{"formula": "trigonal IrNi2Te6", "sg": "P-31m", "xc": "r2SCAN+rVV10", "quadrupole coupling size (Ir) [MHz]": 173, "highest NQR line (Ir) [MHz]": 86.3}
{"formula": "tetragonal BiO2U2", "sg": "I4/mmm", "xc": "DFT (r2SCAN)", "cohesive energy [eV/atom]": 6.22, "states at Fermi level [per eV per atom]": 0.68, "unenhanced Sommerfeld coefficient [mJ/(mol K²)]": 8.00, "density [g/cm³]": 11.66}
{"formula": "orthorhombic InMgMnS4", "sg": "Imma", "xc": "r2SCAN + SOC", "magnetic anisotropy constant [MJ/m³]": 0.057, "magnetic anisotropy energy [meV per magnetic atom]": 0.052, "magnetic anisotropy field [T]": 0.45}
{"formula": "rhombohedral Bi2Po4Sn", "sg": "R-3m", "xc": "r2SCAN+rVV10", "formation energy [eV/atom]": -0.16}
{"formula": "Pmc21 AlGaN2(010) [wurtzite (10-10)] on I-42d SiO2(001)", "xc": "r2SCAN+rVV10", "work of separation [J/m²]": 0.90, "interface dipole [eV]": -0.70}
{"formula": "monoclinic Al2GaP3", "sg": "Cc", "case": "aluminum vacancy (VAl), crystallographic site 4a located at 0.5, 0.08, 0.5", "xc": "hybrid DFT (HSE06)", "transition level above valence band (+3/+1) [eV]": 0.51, "transition level below conduction band (+3/+1) [eV]": 1.78, "transition level above valence band (+1/-1) [eV]": 1.26, "transition level below conduction band (+1/-1) [eV]": 1.03}
{"formula": "orthorhombic Ga2IrSc", "sg": "Cmcm", "case": "193Ir Mössbauer resonance", "xc": "DFT (r2SCAN)", "quadrupole splitting (Ir) [mm/s]": 2.01, "field gradient Vzz (Ir) [×10²¹ V/m²]": 12.7, "field gradient's asymmetry (Ir)": 0.37}
{"formula": "4H-CSi", "case": "complex formed by substitutional boron on the carbon site and substitutional aluminum on the silicon site (BC–AlSi)", "xc": "hybrid DFT (HSE06)", "binding energy (positive if they attract) (Fermi level at the valence band's top) [eV]": 1.29, "binding energy (positive if they attract) (Fermi level at mid-gap) [eV]": -0.68, "binding energy (positive if they attract) (Fermi level at the conduction band's bottom) [eV]": -1.02, "binding energy (positive if they attract) (between neutral defects) [eV]": 1.06}
{"formula": "tetragonal Fe2InPt9", "sg": "P4/mmm", "xc": "r2SCAN + SOC", "orbital moments (spins along c, Fe) [μB]": 0.061, "orbital moments (spins along a, Fe) [μB]": 0.056}
{"formula": "trigonal Bi2Mg2Sr", "sg": "P-3m1", "xc": "r2SCAN + SOC", "remark": "The undoped crystal's own electrons and holes change the coefficient by 10 μV/K or more up to 10¹⁸ per cm³ at 600 K and up to 10¹⁹ at 900 K, and the second set's often at heavier doping and lower temperature too. Those values hang on the gap, and on giving electrons and holes the same relaxation time. r2SCAN usually makes a gap too narrow. HSE06 gives these bands a gap of 0.50 eV", "undoped Seebeck coefficient (300 K) [μV/K]": -135}
{"formula": "Zn(0001) on Ca-ended CaZrO3(010) (orthorhombic perovskite structure)", "xc": "r2SCAN+rVV10", "remark": "this method failed a lab check: a work of adhesion's change between two substrates", "contact angle [degrees]": 83}
{"formula": "hexagonal AsAuSr", "sg": "P63/mmc", "xc": "DFT (r2SCAN)", "field gradient Vzz (Au) [×10²¹ V/m²]": 45.4, "field gradient's asymmetry (Au)": 0.00}